Q: What does HSE give for orthorhombic Ac₂Cd₂AsPO₂ (space group Imma, no. 74) (remark: doubtful: it includes the strain energy of another functional's geometry)?
A: The energy of mixing from AcCdPO and AcCdAsO in the P4/nmm structure is 1.276 meV/atom.